Calculations on CsLuO$_{6}$Ti$_{2}$ (space group No. 38) with SevenNet-l3i5 (machine-learned potential) yield a ΔH$_{f}$ of -2.86 eV per atom.
Calculations on GeS$_{8}$Sb$_{2}$Sc$_{2}$Sn (space group No. 21) (+4.5% isotropic strain within the (001) plane) with DFT-PBE yield a computed E$_{g}$^dir of 0.177 eV.
With DFT-PBE, we obtain for GeTiO4 (space group P-421m) (on the lattice of GeSiO4) an orientationally averaged effective hole mass (harmonic average) of 1.581 m_e.
With PET-MAD-S 1.6 (machine-learned potential), we obtain for AlAs$_{3}$GaIn (space group No. 8) a Hill shear modulus of 34.61 GPa and a modulus of elasticity (Hill average) of 87.70 GPa.
Calculations on rock-salt CNb with DFT (LDA) yield a C44 of 185.8 GPa, an aggregate shear-wave velocity V$_{S}$ of 5.346 km/s and a Debye temperature (elastic) of 795.1 K. In experiments on it, the C44 is 150 GPa (rock salt, single crystal) and the Debye temperature is 742 K (from elastic constants, per gram-atom basis, average or preferred value).
Calculations on Ag$_{2}$CaCl$_{2}$H$_{2}$ (space group No. 123) with PET-MAD-S 1.6+D3(BJ) (machine-learned potential) yield a softest optical mode frequency at q = 0 (negative if unstable) of -676.3 cm-1.
Calculations on FeMn (space group No. 123) (+2.4% strain along [001], no Poisson relaxation) with MACE-MPA-0 (machine-learned potential) yield a strain energy E$_{s}$ of 5.160 meV/atom and a uniaxial stress σ (positive in tension) of 6.382 GPa.
With PET-OMat-S (machine-learned potential), we obtain for AlCdCuSc (space group No. 216) an isotropic aggregate V$_{P}$ of 4.611 km/s, an aggregate shear-wave velocity V$_{S}$ of 2.396 km/s and a Debye temperature (elastic) of 307.3 K.
With DFT-PBEsol, we obtain for rutile SnO2 (space group P42/mnm) a softest optical mode frequency at q = 0 (negative if unstable) of 103.8 cm-1.
With DFT-PBEsol, we obtain for pyrochlore Y2Hf2O7 (space group Fd-3m) (remark: without LO-TO splitting) a maximum zone-center phonon frequency (no LO-TO splitting) of 797 cm-1.
Calculations on AuCu3-type In$_{3}$Sc (-2.4% strain applied along the [111] axis) with PET-OMat-S (machine-learned potential) yield a strain energy E$_{s}$ of 2.402 meV/atom and a uniaxial stress σ (positive in tension) of -1.409 GPa.
Calculations on AsGaInP (space group No. 160) with DFT (LDA) yield a lattice constant a of 4.035 Å, a lattice parameter c of 19.96 Å, a density ρ of 5.140 g/cc, an average nearest-neighbor distance of 2.448 Å, a distance from phosphorus to the closest atom in its first coordination shell of 2.430 Å and a maximum distance from P to its first-shell neighbors of 2.524 Å.